First-principles data

Crystal & Symmetry & Case & Theory & Remark & net spin moment [μB/atom] \\
\hline
Cs$_4$RuO$_4$ & I4/m & - & WC & not the ground state & 0.22 \\
(110)-oriented TiRuCoGe surface & F$\bar{4}$3m & 8.4 Å slab & HSE06 & - & 0.25 \\
NiV$_2$F$_{12}$ & P$\bar{1}$ & sheet, layer number N = 1 & HISS & - & 0.13 \\
LaSmN$_2$ & P4/mmm & - & HSE06 & - & 1.25 \\